Calculated properties

crystal & space group & system & method & result \\
\hline
BiSbSe2Cl2 & P21/m & - & PBE+D3 & calculated band gap 1.38 eV \\
orthorhombic Mn3Ni3Sn2 & Amm2 & biaxially strained by -1.2% in the (001) plane & PBEsol & volume 12.9 Å³ per atom \\
tetragonal AgInO4Sr2 & P4/mmm & - & PBE & lowest optical phonon at the zone centre (negative if imaginary) -85.66 cm⁻¹; mean electronic relative permittivity 4.505; long-wavelength refractive index (mean over directions) 2.122 \\
orthorhombic O2Sn & Pbcn & constrained to the TiO2 lattice & PBE & hole mass (harmonic mean over directions) 1.785 m_e \\